a-InGaZnO4 model prepared by cooling at 3 K/ps, O atom (bonded to 1 In, 1 Ga and 2 Zn at 1.83 to 2.63 Å), quenched sample no. 8, free of defects | LAK on r2SCAN geometries (remark: such values missed their lab check; a learned potential made the glass) | quadrupole coupling C_Q of ¹⁷O -4.08 MHz